First-principles data

| Formula | Method | Remark | Activation enthalpy of diffusion in the [001] direction, including any defect formation enthalpy [eV] |
|---|---|---|---|
| Au self-diffusion along the Σ5 (310)[001] symmetric tilt grain boundary in fcc Au | DFT (PBEsol) | the same calculation in r2SCAN missed its lab check | 0.49 |